DFT results

rocksalt magnesium monoxide, vacancy–Na defect pair (V_O–Na_Mg), charge 0, spin 1/2, about C4v symmetry, nucleus: Mg with 5 O at 2.03 to 2.09 Å, with the most spin
functional: r2SCAN on HSE06 geometries
quadrupole coupling eQVzz/h of ²⁵Mg: 4.77 MHz
net spin on the atom (in its Voronoi cell): 0.154 electrons